DFT results

| Compound | Case | Method | Remark | Intrinsic switching field from the maximum slope of the energy path, forward [MV/cm] | Intrinsic Ec from the steepest slope of the path (backward) [MV/cm] |
|---|---|---|---|---|---|
| polar Pca2₁ phase of HfO2 with 18.8 cat.% Sn | at zero stress, one Hf26Sn6O64 SQS realization, spatially uniform switching, roles of polar and spacer layers exchanged | DFT (LDA) | the same calculation in r2SCAN+rVV10 missed its lab check; real films switch at far lower fields | 12.0 | 12.3 |
| HfO2 (Pca2₁) | (111) film at +1% in-plane biaxial strain, single-domain switching, cross-plane oxygen motion through Pbcm | DFT (LDA) | the same calculation in r2SCAN+rVV10 missed its lab check; real films switch at far lower fields | 19.0 | 19.0 |
| HfO2:Ba (Pca2₁, 3.12% cation-site substitution, 1.56% of O sites vacant for charge balance) | biaxially strained (+2%) (001) film, single Hf31BaO63 SQS, coherent polarization reversal, O-crossing path through Pbcm (cation planes traversed) | DFT (LDA) | the same calculation in r2SCAN+rVV10 missed its lab check; real films switch at far lower fields | 17.7 | 17.2 |
| polar orthorhombic (Pca21) HfO2 with Zr on 25% of the cation sites | stress-free, one quasi-random Hf24Zr8O64 cell, uniform polarization reversal through the tetragonal structure | DFT-PBEsol | the same calculation in r2SCAN+rVV10 missed its lab check; real films switch at far lower fields | 16.4 | 16.2 |
| polar Pca2₁ phase of HfO2 with 6.25 cat.% Si | (001)-oriented film at -2% epitaxial strain, biaxial, one Hf30Si2O64 special quasirandom structure, uniform switching in which polar layers become spacers and vice versa | DFT-r2SCAN | the same calculation in r2SCAN+rVV10 missed its lab check; real films switch at far lower fields | 13.3 | 13.2 |
| Sc-doped wurtzite AlN with Sc on 27.1% of cation sites | uniform switching path through layered-hexagonal, (0001) film, ε_biax = +1%, one quasirandom Al35Sc13N48 cell | DFT-PBEsol | the same calculation in r2SCAN+rVV10 missed its lab check; real films switch at far lower fields | 18.1 | 17.8 |
| polar orthorhombic (Pca21) Hf0.5Zr0.5O2 with Gd on 6.25% of the cation sites and compensating vacancies on 1.56% of the O sites | (001) film at -3% biaxial strain, one quasi-random Hf15Zr15Gd2O63 cell, uniform polarization reversal through the tetragonal structure | DFT-r2SCAN | the same calculation in r2SCAN+rVV10 missed its lab check; real films switch at far lower fields | 11.3 | 7.6 |
| polar orthorhombic (Pca21) ZrO2 with Co on 3.12% of the cation sites and compensating vacancies on 1.56% of the O sites | stress-free, one quasi-random Zr31CoO63 cell, uniform polarization reversal with oxygen crossing the cation planes, through Pbcm | DFT-r2SCAN | the same calculation in r2SCAN+rVV10 missed its lab check; real films switch at far lower fields | 14.2 | 14.2 |
| polar orthorhombic (Pca21) HfO2 with Ce on 6.25% of the cation sites, with the dopants filling adjacent cation planes in turn, normal to the polar phase's b axis | stress-free, Hf30Ce2O64 cell, uniform polarization reversal with oxygen crossing the cation planes, through Pbcm | r2SCAN+rVV10 | this method missed its lab check; real films switch at far lower fields | 16.9 | 16.9 |
| polar Pca2₁ phase of HfO2 with 6.25 cat.% Ti | biaxially strained (-3%) (111) film, single Hf30Ti2O64 SQS, coherent polarization reversal, O-crossing path through Pbcm (cation planes traversed) | DFT-PBEsol | the same calculation in r2SCAN+rVV10 missed its lab check; real films switch at far lower fields | 17.3 | 15.7 |
| polar orthorhombic (Pca2_1) ZrO2, La on 6.25% of cation sites, Si on 3.12% of cation sites, compensating O vacancies on 1.56% of O sites | zero external stress, single Zr29La2SiO63 SQS cell, concerted ferroelectric switching by O migration across the cation layers via Pbcm | DFT (LDA) | the same calculation in r2SCAN+rVV10 missed its lab check; real films switch at far lower fields | 16.9 | 13.3 |
| wurtzite AlN with Zn on 4.17% of the cation sites and Ta on 2.08% of the cation sites | stress-free, one quasi-random Al45Zn2TaN48 cell, uniform polarization reversal through the layered hexagonal structure | DFT-r2SCAN | the same calculation in r2SCAN+rVV10 missed its lab check; real films switch at far lower fields | 29.6 | 30.1 |
| Hf0.5Zr0.5O2 (Pca2₁) | biaxially strained (-3%) (111) film, single Hf16Zr16O64 SQS, coherent polarization reversal, O-crossing path through Pbcm (cation planes traversed) | DFT (LDA) | the same calculation in r2SCAN+rVV10 missed its lab check; real films switch at far lower fields | 16.9 | 16.3 |
| polar Pca2₁ phase of Hf0.5Zr0.5O2 with 6.25 cat.% Ge | (111)-oriented film at +1% epitaxial strain, biaxial, one Hf15Zr15Ge2O64 special quasirandom structure, uniform switching through the t-phase | r2SCAN+rVV10 | this method missed its lab check; the tetragonal structure is distorted; real films switch at far lower fields | 8.5 | 8.4 |
| polar orthorhombic (Pca21) Hf0.5Zr0.5O2 with Al on 6.25% of the cation sites and Ta on 6.25% of the cation sites | stress-free, one quasi-random Hf14Zr14Al2Ta2O64 cell, uniform polarization reversal with oxygen crossing the cation planes, through Pbcm | DFT-r2SCAN | the same calculation in r2SCAN+rVV10 missed its lab check; real films switch at far lower fields | 15.9 | 17.1 |
| Ga- and Nb-codoped o-ZrO2 (Pca2₁), Ga at 6.25% and Nb at 6.25% of the cation sublattice | at zero stress, one Zr28Ga2Nb2O64 SQS realization, spatially uniform switching, roles of polar and spacer layers exchanged | DFT-PBEsol | the same calculation in r2SCAN+rVV10 missed its lab check; another path to the same state is lower; real films switch at far lower fields | 11.6 | 10.2 |